formula  space group  system  functional  result
h-BN  P63/mmc  +1.5% biaxial strain in the (0001) plane, other dimensions held  rev-vdW-DF2  average nearest-neighbor distance 1.471 Å; shortest N–X distance (X in the first shell) 1.471 Å; distance from nitrogen to the furthest atom in its first coordination sphere 1.471 Å
Ge₃Si₇  Imm2  +1.6% biaxial strain parallel to (001), zero out-of-plane strain  GGA-PBEsol  average nearest-neighbor distance 2.395 Å; shortest Si–X distance (X in the first shell) 2.383 Å; distance from silicon to the furthest atom in its first coordination sphere 2.420 Å
BiFe2AlO6  R3  +3.6% shear strain between [1-100] and [0001]  GGA-PBE  average nearest-neighbor distance 1.985 Å; shortest Fe–X distance (X in the first shell) 1.940 Å; distance from iron to the furthest atom in its first coordination sphere 2.278 Å
cubic aluminium trifluoride  -  +2% biaxial strain parallel to (001), zero out-of-plane strain  r²SCAN  average nearest-neighbor distance 1.814 Å; shortest F–X distance (X in the first shell) 1.796 Å; distance from fluorine to the furthest atom in its first coordination sphere 1.832 Å
NiPtSe2  P-3m1  on the lattice of ZnPtSe2  GGA-PBE  average nearest-neighbor distance 2.690 Å; average nearest-neighbor distance at the 8-coordinate Ni site 2.708 Å
Cd₅S₃Se₂  Cm  +3% biaxial strain parallel to (001), zero out-of-plane strain  GGA-PBE  average nearest-neighbor distance 2.635 Å; shortest Cd–X distance (X in the first shell) 2.610 Å; distance from cadmium to the furthest atom in its first coordination sphere 2.744 Å
Ni₂GeSi  Pmc2₁  +3% [001] uniaxial strain, lateral dimensions fixed  GGA-PBE  average nearest-neighbor distance 2.339 Å; shortest Si–X distance (X in the first shell) 2.311 Å; distance from silicon to the furthest atom in its first coordination sphere 2.831 Å
Ni2PAs  P-6m2  +3% biaxial strain in the (0001) plane, other dimensions held  GGA-PBEsol  average nearest-neighbor distance 2.398 Å; shortest Ni–X distance (X in the first shell) 2.382 Å; distance from nickel to the furthest atom in its first coordination sphere 2.531 Å
BaZnCO₃F₂  P6₃/m  +3% biaxial strain parallel to (10-10), zero out-of-plane strain  GGA-PBEsol  average nearest-neighbor distance 1.756 Å; shortest Zn–X distance (X in the first shell) 2.021 Å; distance from zinc to the furthest atom in its first coordination sphere 2.033 Å
TiNbCo₄  R-3m  +1.5% [1-100]/[0001] shear strain  r²SCAN  average nearest-neighbor distance 2.434 Å; shortest Nb–X distance (X in the first shell) 2.685 Å; distance from niobium to the furthest atom in its first coordination sphere 2.954 Å
nickel monoselenide  -  isolated sheet, in-plane εxx = εyy = +2%  GGA-PBEsol  average nearest-neighbor distance 2.311 Å; out-of-plane distance between the outermost atoms 2.523 Å; shortest Ni–X distance (X in the first shell) 2.311 Å; distance from nickel to the furthest atom in its first coordination sphere 2.738 Å
Sr₂ScTaO₆  Amm2  constrained to the Ba₂ScTaO₆ lattice  GGA-PBE  average nearest-neighbor distance 2.134 Å; average nearest-neighbor distance at the 12-coordinate Sr site 2.968 Å
Pb₂SnTiO₆  P4mm  +2.4% [110] uniaxial strain, lateral dimensions fixed  GGA-PBE  average nearest-neighbor distance 2.072 Å; shortest Pb–X distance (X in the first shell) 2.543 Å; distance from lead to the furthest atom in its first coordination sphere 2.932 Å
Mo₃WS₈  -  isolated sheet  GGA-PBE  average nearest-neighbor distance 2.419 Å; out-of-plane distance between the outermost atoms 3.473 Å; lattice parameter a 6.375 Å; cell parameter along the b axis 11.45 Å; average nearest-neighbor distance at the 3-coordinate S site 2.446 Å
V₂Te₃S  -  isolated sheet  GGA-PBEsol  average nearest-neighbor distance 2.491 Å; out-of-plane distance between the outermost atoms 3.664 Å; lattice parameter a 3.396 Å; cell parameter along the b axis 5.915 Å; average nearest-neighbor distance at the 6-coordinate V site 2.591 Å
BaCaF₄  R-3m  constrained to the SrCaF₄ lattice  GGA-PBEsol  average nearest-neighbor distance 2.312 Å; average nearest-neighbor distance at the 8-coordinate Ba site 2.522 Å